Computed values

At the DFT-PBEsol level, ordered Sr0.5Ba0.5O2 (C2/m) shows a mean atomic volume of 15 A^3/atom. At the DFT (r2SCAN) level, InB3N3P (Amm2) (at 2 GPa) shows a mean atomic volume of 14 A^3/atom.